Crystal; System; Functional; Remark; I_IR per cell (E ⊥ surface) [km/mol]
α-cristobalite SiO2(101) with 4.9 single silanols per nm²; "band of the twist of CH2 bonded to C and Mo (mixed with the rock of CH3 bonded to C; one mode per cell) at the reacting site after the step O-MoCl4* + BEt3 → O-MoEtCl3* + BEt2Cl (earlier: MoCl5 binds at O-H and loses Cl as HCl), 1.6 nm² cell"; rev-vdW-DF2; "not checked against measurements; the product may have lower forms"; 0.6
clean Si(001)-2×1; band of the symmetric Si-H stretch of SiH2 bonded to Cl and Ge (one mode per cell) at the reacting site after the step SiH3Cl(g) → SiH2Cl* + H* (at neighbouring atoms of two dimers in one row (bare Si and bare Ge)), 2.4 nm² cell; DFT (PBEsol); "not checked against measurements; the product may have lower forms"; 13